formula; system; theory; remark; result
Al-for-Ru substitution in amorphous Ru70Ta30; mean over sites; RPBE on r2SCAN geometries; "not checked against measurements; a learned potential made the glass; sites were chosen for an easy hop of the host's atom"; "binding energy to a neighbouring Ru vacancy (positive if they attract) 0.16 eV; barrier to hop into a neighbouring Ru vacancy 0.20 eV"
amorphous InGaZnO4 generated with a cooling rate of 270 K/ps; "O atom (of a hydroxyl; neighbours Ga at 1.91 Å (which has 3 O), In at 2.31 Å (6 O), In at 2.44 Å (5 O); H at 1.016 Å; 1.02 Å from the defect) at interstitial H (charge -1; as a hydroxyl; nearest metals Ga at 2.3 Å, Ga at 2.6 Å, In at 2.9 Å, Ga at 2.9 Å and Zn at 3.0 Å)"; LAK on r2SCAN geometries; "such values missed their lab check; a learned potential made the glass; metals trap two of the electrons, and in HSE06 such forms are almost never as stable as charge +1; includes a lasting rearrangement of the glass"; "quadrupole coupling C_Q of ¹⁷O 4.82 MHz; field-gradient asymmetry η 0.77"